DFT results

| Compound | Symmetry | Case | Theory | Remark | Result |
|---|---|---|---|---|---|
| BaAu4Bi | F-43m | - | r2SCAN+SOC | doubtful | near-Fermi-level density of states (DOS, window half-width ≈ 0.4 eV) 0.343 states/eV per atom |
| Nb5AlSn2 intermetallic | C2/c | - | r2SCAN+SOC | doubtful: the cells may differ in a second way, such as a distortion that only some of them made, so their differences needn't come from the stated change | near-Fermi-level density of states (DOS, window half-width ≈ 0.4 eV) 0.581 states/eV per atom |
| MnAl (manganese aluminum) | Pm-3m | As-for-Mn substitution, 1 in 16 | DFT-PBEsol | - | near-Fermi-level density of states (DOS, window half-width ≈ 0.4 eV) 0.882 states/eV per atom; spin polarization P close to the Fermi level -58.01 %; total spin magnetic moment of the cell 26.19 μB; largest atomic spin magnetic moment 2.262 μB |
| AuZn5 | P-62m | Al substituting for Zn (next to 3 Au and 9 Zn), 3.33% Al | rMS-RPBEl | - | near-Fermi-level density of states (DOS, window half-width ≈ 0.4 eV) 0.221 states/eV per atom |
| 6R-tantalum(IV) sulfide | R3m | - | r2SCAN+D3(BJ) | - | near-Fermi-level density of states (DOS, window half-width ≈ 0.4 eV) 0.517 states/eV per atom |
| In5Sn2Bi4 intermetallic | P2/m | neutral antisite Bi on the In sublattice (site 2 of 3), 33-atom cell | vdW-DF3-opt2 | - | near-Fermi-level density of states (DOS, window half-width ≈ 0.4 eV) 0.508 states/eV per atom |
| CaPtGe | P31m | neutral Pt vacancy (next to 3 Ca and 6 Ge), 27-atom cell | DFT-r2SCAN | - | near-Fermi-level density of states (DOS, window half-width ≈ 0.4 eV) 0.505 states/eV per atom |
| zirconium rhodium phosphide ZrRh5P | P4/mmm | - | r2SCAN+SOC | - | near-Fermi-level density of states (DOS, window half-width ≈ 0.4 eV) 0.676 states/eV per atom |